Calculated properties

When Ag substituting for Mn in a sheet of Ca2MnI6 (1 in 4) is calculated with PBEsol (remark: doubtful: the moment doesn't fit the electron count, so bands are partly filled on this k-mesh), the net magnetic moment of the simulation cell (spin only) is 14.86 Bohr magnetons and the maximum local spin moment is 4.390 Bohr magnetons.
We ran PBEsol on N substituting for O (site 2 of 4) in SrCaU2O8 (P2/m) (1 in 16) and found that its a is 6.456 angstrom, its unit-cell parameter b is 3.862 angstrom, its lattice constant c is 6.716 angstrom, its mean distance between the dopant and its 10 nearest neighbours is 2.491 angstrom and its ΔV_atom/V_atom is 0.619 %.
We ran HSE06 on a Ge3SSeTe(010) slab (#8) (d_slab = 7.9 Å) and found that its ionization potential is 5.1 eV.
When a neutral vacancy on the Ga sublattice (V_{Ga}) (site 1 of 3) in Al3Ga3InN7 (#160) (42-atom supercell, referenced to the pure elements) is calculated with r2SCAN, the formation enthalpy is 7.2 eV.
When a substitutional Bi impurity at the Hg site (Bi_{Hg}) in Zn2HgCdTe4 (#8) (site fraction 1/4) is calculated with HSE06, the calculated width of the largest electronic gap close to EF is 1.200 eV and the calculated occupied-unoccupied gap is 0.000 eV.
When AlNbF5 (#12) is calculated with PBEsol (remark: doubtful: it relaxed to a cell whose proportions differ from the given one's by over 8%), the density of states N(E) averaged over approximately EF ± 0.4 eV is 0.759 states/eV per atom.
When PtTa (#129) is calculated with PBEsol, the ΔEf is -0.6 eV/atom.
We ran PBEsol+DMFT on titanium monoaluminide (#141) and found that its highest long-lived on-site d-electron moment in the paramagnetic (PM) phase is 0.122 Bohr magnetons, its largest unscreened (instantaneous) d-shell local moment is 1.659 Bohr magnetons and its quasiparticle mass enhancement factor m*/mb is 1.172.
We ran r2SCAN on Pt12Si3Ge (#8) and found that its density is 17.23 g/cm^3, its average nearest-neighbor distance ⟨dNN⟩ is 2.397 angstrom, its a is 7.906 angstrom, its unit-cell parameter b is 7.865 angstrom, its lattice constant c is 7.752 angstrom and its β angle of the conventional unit cell is 92.40 deg.
We ran r²SCAN-L on a substitutional Cd impurity at the Mg site (Cd_{Mg}) in Rh6MgSiAs3 (#187) (25% Cd doping) and found that its density of states N(E) averaged over approximately EF ± 0.4 eV is 0.468 states/eV per atom.
When a substitutional S impurity at the B site (S_{B}) in CrB-type niobium monoboride (site fraction 1/14) is calculated with r²SCAN+rVV10, the density of states N(E) averaged over approximately EF ± 0.4 eV is 0.302 states/eV per atom.
We ran r2SCAN on an Ag7Au3(001) slab (#12) (d_slab = 14.3 Å) and found that its surface energy is 1.1 J/m2.
We ran HSE06 on a substitutional Li impurity at the Pd site (Li_{Pd}) in Pd2PtMg3 (#123) (5.56% Li doping) and found that its density of states N(E) averaged over approximately EF ± 0.4 eV is 0.224 states/eV per atom.
When Pt2ScLa (#123) is calculated with PBEsol, the cell volume per atom is 20 Å³ per atom.
We ran r2SCAN on a CrSr2N3(001) slab (#2) (d_slab = 12.1 Å) and found that its ionization potential is 3.3 eV.
When a neutral vacancy on the H sublattice (V_{H}) (site 2 of 2) in BaH4O2Br2 (#15) (simulation box of 36 atoms) is calculated with HSE06, the average nearest-neighbor outward relaxation at the defect site is 0.733 angstrom and the largest host-atom relaxation distance is 0.751 angstrom.